DFT results

Calculations on the zinc-vacancy pair (Zn_Ga–V_As) in CuAu-I ordered InGaAs₂ (P4̄m2, no. 115) (In and Ga in alternate (001) planes (the real alloy is mostly random), charge 0, atom: Zn with 3 As at 2.39 to 2.40 Å, part of the defect) with r2SCAN meta-GGA (remark: the vacancy's electrons may be shared out unevenly) yield a net Bader charge on Zn in the ground state of 0.54 e. Calculations on an extra Zn atom in organosilicate glass (SiCOH) with two methyl groups to three Si (charge 0, mean over cells) with r2SCAN meta-GGA (remark: the glass is a bond-switching model) yield a QTAIM charge of Zn at the transition state of migration of 0.30 e and an E_strain of the glass (transition state of migration) of 2.09 eV. With r2SCAN meta-GGA, we obtain for lead substituting for zinc (Pb_Zn) in zincblende zinc monoselenide (charge +2, atom: Zn with 4 Se at 2.42 to 2.53 Å, 4.1 Å from the defect) a net Bader charge on Zn in the ground state of 0.80 e and a Bader charge difference Δq of Zn (defective minus pristine crystal) of 0.00 e. Calculations on antisite sulfur on the zinc sublattice (S_Zn) in zincblende zinc(II) sulfide (F4̄3m, no. 216) (charge +2, atom: Zn with 3 S at 2.25 to 2.26 Å, 2.9 Å from the defect) with r2SCAN meta-GGA yield a net Bader charge on Zn in the ground state of 0.92 e and a Bader charge difference Δq of Zn (defective minus pristine crystal) of -0.02 e. Calculations on a surface Zn atom (bonded to 4 O, and to I of the adsorbate; 1.1 Å below the adsorbate-free surface's top heavy atom) beside the adsorbed product of the step O-H* + SnI4 → O-SnI3* + HI on hydroxylated wurtzite ZnO(0001) with a bridging OH density of 5.6 × 10¹⁴ cm⁻² (coverage = 0.92/nm2) with r2SCAN on r2SCAN+rVV10 geometries (remark: the slab has an unscreened polarization field; the product may have lower forms) yield a net Bader charge of the zinc atom in the ground state of 1.26 e and a final-state partial charge on Zn from Bader analysis, including the charge of the core hole of 1.80 e. Calculations on a Zn atom (in C2H5Zn; bonded to C, and to 3 N of the surface) of the adsorbed product of the step N-H* + ZnEt2 → N-ZnEt* + C2H6 on (111) surface of TiN with a full NH overlayer where the next nitrogen layer would lie (coverage = 1.08/nm2) with r2SCAN on r2SCAN+rVV10 geometries (remark: an idealized termination; the product may have lower forms) yield a net Bader charge of the zinc atom in the ground state of 0.96 e. Calculations on the zinc interstitial (Znᵢ) in MoC (molybdenum monocarbide) (P6̄m2, no. 187) with r2SCAN meta-GGA yield a partial charge on zinc from Bader analysis of 0.18 e, a μ(Zn) of 0 Bohr magnetons, a trace of the relaxation volume tensor of 14.9 Å^3, a minimum Zn-C distance of 1.86 Å and a minimum Zn-Mo distance of 2.34 Å. Calculations on vacancy-mediated migration of zinc in IrO₂ (iridium(IV) oxide) (P4₂/mnm, no. 136) (occupying the Ir lattice site, associated with a missing Ir atom) with r2SCAN meta-GGA (remark: a structure wasn't relaxed in its final electronic state) yield a Bader charge of Zn in the lowest-energy configuration of 1.45 e, a magnetic moment of the zinc atom in the minimum-energy configuration of 0 Bohr magnetons, a defect-induced volume change upon relaxation, lowest-energy state of -3.7 Å^3 and a d_min(Zn-O) in the lowest-energy configuration of 2.01 Å. With r2SCAN meta-GGA, we obtain for Zn interstitial in a-SiOCN with 11% H (net charge +1, mean of per-cell minimum-energy sites) (remark: the glass is a bond-switching model) a Bader partial charge of zinc of 0.79 e and a total spin moment M_tot of 1 Bohr magnetons. Calculations on Zn on Al's site next to a vacancy of N in wurtzite AlN (P63mc) (charge +2, atom: Zn with 3 N at 1.93 to 1.94 Å, part of the defect) with r2SCAN meta-GGA yield a net Bader charge on Zn in the ground state of 0.97 e. Calculations on a Zn atom (bonded to 2 C, and to O and Hf of the surface) of intact adsorbed ZnMe2 on hydroxylated m-HfO₂(1̄11) slab with 2.3 singly coordinated and 2.3 bridge-bonded OH groups per nm² of surface (coverage = 0.76/nm2) with r2SCAN on r2SCAN+rVV10 geometries yield a net Bader charge of the zinc atom in the ground state of 0.95 e, a final-state partial charge on Zn from Bader analysis, including the charge of the core hole of 1.51 e and an adsorbate Bader electron gain in the core-hole state (overstates charge transfer) of 0.21.